Calculations on RhSi deposition by thermal ALD on (011)-oriented, silicon-terminated RhSi (isostructural with MnP, b < a < c) exposed to [RhCl(CO)2]2 and then Si3H8 in each cycle (doses: 10 Pa for 2 s then 100 Pa for 10 s, with 5 s purges) with a mean-field microkinetic model on r2SCAN+rVV10//rev-vdW-DF2 (worse than guessing on published processes) (remark: this model missed its lab check; growth from the precursor alone may be false; the model has no sink for the precursor's carbon, so any that stays limits growth; some by-products' volatility is assumed; saturation is unsure, as dense layers rebuild the surface; the window has gaps; a dose's limit may be the assumed depth at some temperatures; near this end, the deposit may be partly another silicide or the metal) yield a lowest temperature of the ALD window (scanned from 50 to 400 °C) of 150 °C.

Calculations on thermal ALD of copper films on the Cu(111) substrate by sequential exposures to [Cu(acac)2] and HCHO (doses: 10 Pa for 2 s then 100 Pa for 10 s, with 5 s purges, acac: acetylacetonate) with a mean-field microkinetic model on r2SCAN+rVV10//rev-vdW-DF2 (worse than guessing on published processes) (remark: this model missed its lab check; the precursor already loosens a ligand as it lands; the model has no sink for the precursor's carbon, so any that stays limits growth) yield a lowest temperature of the ALD window (scanned from 50 to 400 °C) of 325 °C.

Calculations on Co-on-Co(0001) thermal ALD (pulse sequence: Co(acac)2, O2, NH3) (doses: 10 Pa for 2 s then 100 Pa for 10 s then 100 Pa for 10 s, with 5 s purges, acac: acetylacetonate) with a mean-field microkinetic model on rev-vdW-DF2 (worse than guessing on published processes) (remark: this model missed its lab check; may miss an oxide, with no Hubbard U; the model has no sink for the precursor's carbon, so any that stays limits growth; saturation is unsure, as dense layers rebuild the surface; rests on which adsorbates are assumed to crowd each other; the precursor may go on decomposing, so the real window may end far lower; the film may be impure; near this end, the cycles swing, perhaps falsely, and their mean is taken) yield a lowest temperature of the ALD window (scanned from 50 to 400 °C) of 225 °C.

With a mean-field microkinetic model on RPBE//rev-vdW-DF2 (worse than guessing on published processes), we obtain for thermal ALD of platinum films on Pt(111) from Pt(CH3)2(CO)2, with O2 as the second reactant (doses: 10 Pa for 2 s then 100 Pa for 10 s, with 5 s purges) (remark: this model missed its lab check; the model has no sink for the precursor's carbon, so any that stays limits growth; saturation is unsure, as dense layers rebuild the surface) a lowest temperature of the ALD window (scanned from 50 to 400 °C) of 375 °C.

Calculations on thermal ALD of Ir on Ir(100) from IrCp(CO)2, then O2, then H2 (doses: 10 Pa for 2 s then 100 Pa for 10 s then 100 Pa for 10 s, with 5 s purges) with a mean-field microkinetic model on rev-vdW-DF2 (worse than guessing on published processes) (remark: this model missed its lab check; the precursor already loosens a ligand as it lands; the model has no sink for the precursor's carbon, so any that stays limits growth; the precursor may go on decomposing, so the real window may end far lower; the film may be impure) yield a lowest temperature of the ALD window (scanned from 50 to 400 °C) of 50 °C.

Calculations on thermal ALD of Mo on Mo(111) from Mo(C6H6)2, then O3 (doses: 10 Pa for 2 s then 100 Pa for 10 s, with 5 s purges) with a mean-field microkinetic model on optB88-vdW//rev-vdW-DF2 (worse than guessing on published processes) (remark: this model missed its lab check; the growth of metal is probably false, as such processes give oxides; the model has no sink for the precursor's carbon, so any that stays limits growth; saturation is unsure, as dense layers rebuild the surface) yield a lowest temperature of the ALD window (scanned from 50 to 400 °C) of 350 °C.